First-principles data

r²SCAN gives tetragonal Sc5N4F [I4/m] a volume of 12 Å³ per atom.
HSE06+D3 predicts that orthorhombic CuAsTeSe [Pnma] has a volume of 23 Å³ per atom.
r²SCAN predicts that orthorhombic InWO4 [Pmn2_1] (no spin) has a volume of 17 Å³ per atom.
r²SCAN predicts that cubic Sc3Os4In [Im-3m] has a volume of 16 Å³ per atom.
GGA-PBEsol predicts that triclinic ZrTiPt2 [P-1] has a volume of 17 Å³ per atom.
HSE06+D3 gives GeSe2 [C2/c] a volume of 27 Å³ per atom.
r²SCAN+U gives monoclinic LuMoO4 [C2/c] a volume of 12 Å³ per atom.
r²SCAN+rVV10 gives trigonal KAlSnSb2 [P3m1] a volume of 34 Å³ per atom.